Simulation summary

## dissociation of adsorbed C2 into 2 C adatoms on Co/Si-terminated CoSi2(110)
RPBE//rev-vdW-DF2 results
remark: not checked against measurements
reaction energy (each species adsorbed separately): 0.55 eV